crystal & space group & case & theory & remark & result \\
\hline
Si(110) slab with H atoms on the remaining surface sites & - & band of the torsion of SiH bonded to Si (mixed with the bend of H bonded to two Si; one mode per cell) at the reacting site after the step SiH2CH3* → SiH* + CH4(g) (at two bonded surface atoms (Si-SiH2CH3 and Si-H)), 1.3 nm² supercell & GGA-PBEsol & the product may have lower forms & harmonic frequency 476 cm⁻¹ \\
α-quartz SiO2 & P3_221 & C_O center, charge +2, C1 symmetry, local vibrational mode: the only one found about its light atoms, mainly a stretch of O-C & RPBE at r2SCAN's lattice & its lab check passed, but had no case like this; further local modes may be missing & harmonic vibrational frequency 1440 cm⁻¹ \\